Computed values

According to r2SCAN, molybdenum replacing antimony in O2SbSc2 (space group I4/mmm) (1 in 5) has a DOS near EF (about ±0.4 eV) of 0.177 states/eV per atom, a DOS spin polarization near EF of 21.90 %, a net spin magnetic moment per cell of 2.127 Bohr magnetons and a maximum spin magnetic moment on a single atom of 1.854 Bohr magnetons. At the TM level, Ir3Sc5 (space group P63/mcm) shows a DOS near EF (about ±0.4 eV) of 0.793 states/eV per atom.